Computed values

Q: What does optB86b-vdW on r2SCAN geometries give for Pt migration by the vacancy mechanism in WC (space group P-6m2) (on C's site, paired with a vacancy of C) (remark: the same calculation in r2SCAN missed its lab check; an upper bound)?
A: The diffusion activation energy at constant vacancy concentration is 2.82 eV.

Task: estimate the HSE06 on r2SCAN geometries result for an H atom (of a hydroxyl; nearest O at 1.002 and 1.67 Å; its O has Ga at 1.89 Å (which has 5 O), Ga at 1.90 Å (4 O)) at interstitial H (charge -1; as a hydroxyl; nearest metals Ga at 2.3 Å, Ga at 2.4 Å, Ga at 2.6 Å, Ga at 2.7 Å and Ga at 2.8 Å) in amorphous In-Ga-Zn oxide (In:Ga:Zn = 1:4:1) (remark: such values missed their lab check, which had only other elements; a learned potential made the glass; metals trap two of the electrons, and in HSE06 such forms are almost never as stable as charge +1; includes a lasting rearrangement of the glass).
Answer: ²H quadrupole coupling constant C_Q 0.187 MHz and asymmetry parameter of the nuclear quadrupole interaction 0.12

Q: What does hybrid DFT (HSE06) give for a Si vacancy with added H near the interface of SiO2 on 4H-SiC(11-20) (distance 2.3 Å from interface 1 into 4H-SiC) (remark: one site in one model; the defect moves or rebonds away from this site; not checked against measurements)?
A: The dissociation energy for release of a free H atom, defect charge q = -1 in both initial and final states is 3.85 eV.

Q: What does r2SCAN+rVV10 give for the reaction H* + H* → H2(g) (recombinative desorption) at two bonded surface atoms (Ga-H and As-H) on otherwise clean (110) surface of GaAs subjected to +1.5% strain in the surface plane (1.39 nm² supercell)?
A: The net charge of the reacting As atom from Bader analysis of the transition state is -0.56 e and the net charge of the reacting Ga atom from Bader analysis of the transition state is 0.79 e.

Q: What does harmonic transition-state theory on optB88-vdW//rev-vdW-DF2 give for the reaction Si₂Cl₆* → SiCl₂SiCl₃* + Cl* on Si-terminated CoSi₂(111) precovered with 1.8 PF₃ per nm² (supercell area of 1.12 nm²) (remark: the same calculation in rev-vdW-DF2 missed its lab check on clean surfaces' barriers; may be too fast, as any rise to the separated fragments isn't counted)?
A: The log10 of the forward rate constant in s⁻¹ at 200 °C is 0.2, the log10 of the forward rate constant in s⁻¹ at 300 °C is 2.3, the log10 of the forward rate constant in s⁻¹ at 400 °C is 3.9 and the log10 γ (reaction probability per gas-phase collision with the surface, no blocking by the layer, 300 °C) is -7.7.

Q: What does DFT (r2SCAN) give for the vacancy-antimony pair (VO–SbGe) in rutile GeO₂ (defect charge of +1) (remark: such values missed their lab check)?
A: The initial-state O 1s core-level shift ΔE_B with respect to the perfect crystal for the atom at 2.2 Å from the defect centre is 0.33 eV, the initial-state O 1s core-level binding-energy shift relative to the perfect crystal, averaged over 2 atoms 2.3 Å from the defect center is 0.36 eV, the initial-state Ge 2p core-level shift ΔE_B with respect to the perfect crystal for the atom at 2.3 Å from the defect centre is 0.64 eV, the initial-state O 1s core-level shift ΔE_B with respect to the perfect crystal for the atom at 2.4 Å from the defect centre is 0.35 eV, the initial-state Ge 2p core-level shift ΔE_B with respect to the perfect crystal for the atom at 2.6 Å from the defect centre is 0.67 eV and the initial-state O 1s core-level binding-energy shift relative to the perfect crystal, averaged over 2 atoms 2.7 Å from the defect center is 0.64 eV.

Q: What does ωB97X-D3(BJ) give for the transition state of the gas-phase addition Mo((CH3)3CN)2Cl2 + BCl3 → Mo(BCl2NC(CH3)3)((CH3)3CN)Cl3 (singlet path)?
A: The magnitude of ν_imag is 244 cm^-1 and the Hirshfeld partial charge summed over the first reactant's atoms is 0.21 e.

Q: What does DFT (r2SCAN) give for rock-salt AlN co-doped with 8.33 at.% Sr and 8.33 at.% Ti (cation basis) (unstressed, disorder represented by a single Al₄₀Sr₄Ti₄N₄₈ quasirandom cell) (remark: not checked against measurements)?
A: The lattice parameter a is 4.199 Å.

Q: What does PBEsol ΔSCF on r2SCAN geometries give for the tungsten-magnesium pair (WIn–MgIn) in bixbyite In₂O₃ (space group Ia3̄) (charge +2, on the In site with 6 O at 2.18 Å and the In site with 6 O at 2.13 to 2.23 Å, atom: Mg with 6 O at 2.04 to 2.51 Å, part of the defect) (remark: such values missed their lab check, which had only other elements; the frozen core may make Mg's shifts 10 to 20% too large)?
A: The ΔE_B(Mg 2p) relative to Mg_In (q = -1) is 1.25 eV.

Q: What does r2SCAN on r2SCAN+rVV10 geometries give for a Cl atom (bonded to Ga; one of 2 alike) of intact adsorbed GaCl3 on O-covered Ir(111) (0.25 ML, fcc sites, 2×2) (adsorbed at an areal density of 0.98/nm²) (remark: at best metastable, as a reacted form is lower)?
A: The Bader charge on Cl in the ground state is -0.55 e, the Bader charge of Cl with the core hole (hole charge included) is 0.10 e and the change in adsorbate Bader electron population from the ground state to the core-hole state (overestimates electron transfer) is 0.40.

Task: estimate the r2SCAN+rVV10//rev-vdW-DF2 result for the elementary step CH₃CH₂I* → C₂H₅* + I* on I-covered Rh(111) with 5.0 preadsorbed I atoms per nm² (supercell area of 1.01 nm²) (remark: not checked against measurements; the slab's lower magnetic state isn't used).
Answer: Δ_rE for separately adsorbed species -0.41 eV

Q: What does DFT (PBEsol) give for volume diffusion of hafnium in ruthenium (remark: the same calculation in r2SCAN missed its lab check)?
A: The sum of migration energy and any defect formation energy is 5.12 eV.